rMS-RPBEl gives ordered PbMgSnTe<sub>1.5</sub>Se<sub>1.5</sub> (space group Pm, no. 6) ((1+1) SL) (remark: doubtful: the gap is so narrow that the bands may be inverted) an electron effective mass m* of 0.23 m0. DFT-PBEsol predicts that tetragonal barium molybdate (remark: doubtful) has an electron effective mass m* of 2.23 m0. LDA (VWN) predicts that InScK<sub>2</sub>O<sub>4</sub> (space group P-6m2, no. 187) ((2+2) SL) has an electron effective mass m* of 0.48 m0. DFT-HSE06 predicts that ordered Hf<sub>0.5</sub>Zr<sub>0.5</sub>O<sub>2</sub> (space group P2<sub>1</sub>, no. 4) ((2+2) SL) has an electron effective mass m* of 1.41 m0. DFT-r2SCAN gives AlScTe<sub>3</sub> (space group Pmm2, no. 25) ((2+2) SL) an electron effective mass m* of 2.62 m0. DFT-HSE06 gives SiGeS4 (space group Pc) (2 + 2 superlattice) an electron effective mass m* of 1.02 m0. DFT-r2SCAN predicts that Ag2ZnGeTe4 (space group I-4) has an electron effective mass m* of 0.06 m0. DFT (LDA) gives ordered Cd<sub>0.5</sub>Hg<sub>0.5</sub>CN<sub>2</sub> (space group P-3m1, no. 164) ((3+3) SL) an electron effective mass m* of 0.92 m0. DFT-PBEsol predicts that LaAuO2 (space group P63/mmc) has an electron effective mass m* of 0.47 m0. optPBE-vdW predicts that MgCaGeSiN<sub>4</sub> (space group P1, no. 1) ((2+2) SL) has an electron effective mass m* of 0.31 m0.